We ran r2SCAN+rVV10 on P6222 NbGe2(0001) on Fddd RuGa2(001), fit 2 (remark: this method failed a lab check: work of separation) and found that its work of separation is 3.85 J/m².
We ran r2SCAN+rVV10 on the Co2FeGa(100)/cobalt monoboride (210) interface and found that its work of separation is 4.70 J/m², its shortest distance across is 1.92 Å and its contact potential is -1.11 eV.
When the titanium(10-11)/silver tetrafluoroaurate (100) interface is calculated with r2SCAN+rVV10 (remark: this method failed a lab check: work of separation), the work of separation is 6.54 J/m².
We ran r2SCAN+rVV10 on the yttrium dititanate (110)/germanium(110) interface and found that its work of separation is 0.805 J/m², its shortest distance across is 1.92 Å and its interface dipole is -1.26 eV.
We ran r2SCAN+rVV10 on thallium(0001) bonded to sodium oxide (111) (antifluorite structure) (remark: this method failed a lab check: a work of adhesion's change between two substrates) and found that its work of separation is 0.430 J/m², its work of adhesion (at most twice the metal's surface energy) is 0.427 J/m² and its contact angle is 95.1 degrees.
We ran r2SCAN+rVV10 on the rhodium(110)/magnesium silicon nitride (010) interface (remark: this method failed a lab check: work of separation) and found that its work of separation is 2.37 J/m².
We ran r2SCAN+rVV10 on the copper zinc germanium sulfide (110)/tetragonal zirconia(100) interface, coincidence cell 3 and found that its work of separation is 0.836 J/m², its shortest distance across is 1.96 Å and its interface dipole is 1.10 eV.
We ran r2SCAN+rVV10 on the magnesium oxide (100)/ScPtSb(110) interface, coincidence cell 3 and found that its work of separation is 0.683 J/m², its shortest distance across is 2.13 Å and its interface dipole is -1.52 eV.